Within r2SCAN+rVV10, Sn2Pb2S2TeSe (Pm, #6) is found to have a mean electron effective mass of 0.28 m_e. Within DFT (PBEsol), Cs6AgAuO2 (P-6m2) is found to have a mean electron effective mass of 0.51 m_e.